As1 N2 V4 Zn1 (P-6m2, #187) by DFT-r2SCAN → net magnetic moment μ 0.00 μ_B/atom
K2H2P2O6·H2O (P21/c) by DFT-r2SCAN → per-atom electron population of the occupied O(2p) states 5.0, VBM-referenced center of mass of the occupied O 2p partial DOS -3.00 eV
Br2 Gd1 P1 Y1 (P3m1, #156) by r2SCAN+rVV10 → Gd 5d projected DOS at the Fermi level (states/eV per Gd atom) 0.51, Gd 4f projected DOS at the Fermi level (states/eV per Gd atom) 0.065, Y 4d projected DOS at the Fermi level (states/eV per Y atom) 0.47, P 3p projected DOS at the Fermi level (states/eV per P atom) 0.047, Br 4p projected DOS at the Fermi level (states/eV per Br atom) 0.038
Mn1 Pt6 Y1 (P4/mmm, #123) by DFT-r2SCAN → ΔH$_f$ -0.76 eV atom⁻¹
Cr2 Fe1 Mn1 N1 (P4/mmm, #123) by DFT-r2SCAN → per-atom electron population of the occupied Cr(3d) states 5.0, chromium 3d band centre (filled states only, Fermi level at zero) -2.50 eV, per-atom electron population of the occupied Mn(3d) states 5.5, manganese 3d band centre (filled states only, Fermi level at zero) -3.21 eV, per-atom electron population of the occupied Fe(3d) states 6.7, iron 3d band centre (filled states only, Fermi level at zero) -2.46 eV
Ba1 K1 S4 Ta1 (P2$_1$/m, #11) by r2SCAN+rVV10 → m$_h$* along b 0.65 m₀, effective hole mass m$_h$ parallel to [10−1] 2.3 m₀, hole mass 11° off [101] 12 m₀
Mn1 S1 Se4 Zn4 (Imm2, #44) by r2SCAN shifted to the HSE06 gap → n (E ∥ a, λ = 589 nm) 2.58, index of refraction for b-polarized light (589 nm) 2.55, refractive index for 589 nm light polarised parallel to the c-axis 2.57
Ir6 Rh1 Ti1 (Fm-3m, #225) by DFT-r2SCAN → average Bader volume of Ti 8.3 Å^3, average Bader volume of Rh 12.8 Å^3, average Bader volume of Ir 15.4 Å^3